Computed values

formula & system & method & remark & C_Q(⁷¹Ga) [MHz] \\
\hline
amorphous oxide of Ga and Zn in the atomic ratio 5:1 & Ga atom (bonded to 4 O; 3.96 Å from the defect) at an O vacancy with one H 2.2 Å away (charge -1; as H on metal; the missing O was bonded to 2 Ga and 1 Zn; the metals nearest to the vacant site are Ga at 1.4 Å, Ga at 1.6 Å, Zn at 2.4 Å, Ga at 2.7 Å and Zn at 3.1 Å) & LAK on r²SCAN geometries & such values missed their lab check; a learned potential made the glass; metals trap two of the electrons & -24.5 \\